Computed values

crystal & space group & functional & energy above hull [meV/atom] & cohesive energy [eV/atom] & density [g/cm³] \\
\hline
RbYZnBr$_6$ & P312 & r2SCAN+rVV10 & 55 & 3.45 & 3.80 \\
MgGe$_2$Se$_3$ & Immm & r²SCAN & 106 & 3.39 & 5.15 \\